Calculated properties

r2SCAN run on Zn₃Ho₂Ca [P4/mmm] finished: mass density = 6.92 g cm⁻³, signed distance to the hull of all other phases (positive above) = 7 meV per atom, DOS(EF) = 0.68 per eV per atom